Calculated properties

At the PBEsol level, a neutral zirconium-on-indium antisite (ZrIn) in L21 ZrAu2In (vs. pure elements, 32 atoms/cell) shows a formation energy of 0.01 eV.

According to MS0, a neutral Al vacancy (site 3 of 3) in Ca2YAl9 (R-3m) (48-atom cell, from the pure elements) (remark: doubtful: it includes the strain energy of another functional's geometry) has a formation energy of 0.88 eV.